Computed values

crystal; space group; system; functional; result
SnGe2Te3; P21/m; -; HSE06; computed Eg 0.20 eV
MgCdHg3Te5; Cm; As substituting for Te (next to 3 Cd and 1 Hg), 1 in 15; PBEsol; energy of substitution 1.17 eV